Compound	Symmetry	Method	Remark	Formation energy from the elements [eV atom⁻¹]
TaTiRu₃	Cmcm, No. 63	r²SCAN+SOC	doubtful: it includes the strain energy of another functional's geometry	-0.44